DFT results

Task: estimate the PBEsol ΔSCF on r²SCAN+rVV10 geometries result for an O atom (bonded to C, and to Hf of the surface) of intact adsorbed HCOOH on bare monoclinic HfO2(001) (coverage 0.95 per nm²) (remark: its lab check passed, but had no case like this; the surface is metastable, as it has a lower form; at best metastable, as a reacted form is lower; a bond of the surface opens).
Answer: O 1s binding energy (referenced to the vacuum level of the adsorbate-free surface, calibrated to one measured line) 537.49 eV and ΔE_B(O 1s) relative to the substrate line 1.31 eV

Q: What does PBEsol ΔSCF on r²SCAN+rVV10 geometries give for a surface O atom (bonded to Si, and to Cr of the adsorbate; 0.4 Å below the adsorbate-free surface's top heavy atom) beside the adsorbed product of the step O-H* + CrO2Cl2 → O-CrO2Cl* + HCl on SiO2(101) (α-cristobalite, single SiOH: 4.9 nm⁻²) (0.61 nm⁻² coverage) (remark: its lab check passed, but had no case like this; the product may have lower forms; less sure, as electrons probably drifted into a level that the hole pulls down)?
A: The O 1s binding energy (referenced to the vacuum level of the adsorbate-free surface, calibrated to one measured line) is 538.22 eV and the ΔE_B(O 1s) relative to the substrate line is 0.28 eV.

Task: estimate the r²SCAN ΔSCF on r²SCAN+rVV10 geometries result for a surface O atom (bonded to 3 Al, and to Si of the adsorbate; level with the adsorbate-free surface's top heavy atom; one of 3 alike) beside reacted SiCl2 (split into Si (on O) and 2 × Cl (on Al)) on bare α-Al2O3 (0001) substrate (0.73 nm⁻² coverage) (remark: its lab check passed, but had no case like this; other products may be lower).
Answer: O 1s binding energy (referenced to the vacuum level of the adsorbate-free surface, calibrated to one measured line) 536.31 eV, ΔE_B(O 1s) relative to the substrate line 0.97 eV, O 1s BE shift from the substrate line (initial-state part only) 1.01 eV and screening component of the substrate-referenced oxygen 1s binding-energy shift -0.04 eV

Task: estimate the r²SCAN ΔSCF on r²SCAN+rVV10 geometries result for an O atom (in C2H5OZn; bonded to C and Zn, and to Zn of the surface) of the adsorbed product of the step O-ZnEt* + H2O2 → O-Zn(OEt)* + H2O (earlier: ZnEt2 binds at O-H and loses Et as C2H6) on hydroxylated (0001) surface of wurtzite ZnO with 5.6 bridging OH groups per nm² (0.92 nm⁻² coverage) (remark: its lab check passed, but had no case like this; the slab has an unscreened polarization field; the slab's own field lowers the top's lines by roughly 0.2 eV against the substrate's; the product may have lower forms).
Answer: O 1s binding energy (referenced to the vacuum level of the adsorbate-free surface, calibrated to one measured line) 534.16 eV, ΔE_B(O 1s) relative to the substrate line 0.89 eV and O 1s BE shift from the substrate line (initial-state part only) 0.04 eV

Q: What does r²SCAN ΔSCF on r²SCAN+rVV10 geometries give for a surface O atom (bonded to 2 Ta, and to Zr of the adsorbate; 1.6 Å below the adsorbate-free surface's top heavy atom) beside the adsorbed product of the step O-H* + Zr(NEtMe)4 → O-Zr(NEtMe)3* + HNEtMe on Ta2O5 (amorphous, 4.7 surface OH per nm²) (0.79 nm⁻² coverage) (remark: its lab check passed, but had no case like this; one small patch, and a learned potential made the glass; the surface is metastable, as it has a lower form; the product may have lower forms)?
A: The O 1s binding energy (referenced to the vacuum level of the adsorbate-free surface, calibrated to one measured line) is 534.97 eV, the ΔE_B(O 1s) relative to the substrate line is -0.26 eV, the O 1s BE shift from the substrate line (initial-state part only) is -0.23 eV and the screening component of the substrate-referenced oxygen 1s binding-energy shift is -0.03 eV.

Task: estimate the HSE06 ΔSCF on r²SCAN+rVV10 geometries result for a surface O atom (bonded to Ti, and to Ti of the adsorbate; accepting an H bond from O; level with the adsorbate-free surface's top heavy atom; one of 2 alike) beside the adsorbed product of the step O-H* + O-Ti(C5Me5)(OMe)2* → (O)2Ti(C5Me5)(OMe)* + MeOH (earlier: Ti(C5Me5)(OMe)3 binds at O-H and loses OMe as MeOH) on hydroxylated anatase TiO2 (001) facet with 4.7 singly coordinated OH groups per nm² (0.78 nm⁻² coverage) (remark: its lab check passed, but had no case like this; the real surface's full reconstruction is left out; the product may have lower forms).
Answer: O 1s binding energy (referenced to the vacuum level of the adsorbate-free surface, calibrated to one measured line) 535.71 eV and ΔE_B(O 1s) relative to the substrate line -0.05 eV

Q: What does PBEsol ΔSCF on r²SCAN+rVV10 geometries give for a surface O atom (bonded to H and 3 Cu; 0.2 Å below the adsorbate-free surface's top heavy atom) beside intact adsorbed HCOOH on clean (111) surface of Cu2O (0.81 nm⁻² coverage) (remark: its lab check passed, but had no case like this; another termination may be more stable; the surface is metastable, as it has a lower form; partly dissociated, with a bond stretched by over 18%; includes a rearrangement of the slab)?
A: The O 1s binding energy (referenced to the vacuum level of the adsorbate-free surface, calibrated to one measured line) is 536.38 eV and the ΔE_B(O 1s) relative to the substrate line is 0.37 eV.

Task: estimate the PBEsol ΔSCF on r²SCAN+rVV10 geometries result for an O atom (bonded to S) of intact adsorbed MeSO3H on hydroxylated m-ZrO2(-111) slab with 4.5 bridge-bonded OH per nm² of surface (0.75 nm⁻² coverage) (remark: its lab check passed, but had no case like this; at best metastable, as a reacted form is lower; a bond of the surface opens).
Answer: O 1s binding energy (referenced to the vacuum level of the adsorbate-free surface, calibrated to one measured line) 537.01 eV and ΔE_B(O 1s) relative to the substrate line 2.18 eV